First-principles data

Within r²SCAN+rVV10, MnClF (Pmmn, no. 59) is found to have a formation energy of -2.23 eV/atom.
Within r²SCAN+rVV10, Sr₂TiSiO₆ (Fm3̄m, no. 225) is found to have a formation energy of -3.36 eV/atom.
Within r²SCAN+rVV10, thorium nitride fluoride (R3̄m, no. 166) is found to have a formation energy of -3.18 eV/atom.
Within r²SCAN+rVV10, LaZrTaO₆ (P312, no. 149) is found to have a formation energy of -3.58 eV/atom.
Ag₂ZnIBr₃ (R3̄m, no. 166) was studied in r²SCAN+rVV10, where its formation energy equals -0.59 eV/atom.
Within PBE, Ba3Rh4Pb4 (I4/mmm) is found to have a formation energy of -0.33 eV/atom.
Within r²SCAN+rVV10, LiTlZn2S4 (I-4) is found to have a formation energy of -0.86 eV/atom.
Within PBE, BaCaSb (I4/mmm, no. 139) is found to have a formation energy of -0.96 eV/atom.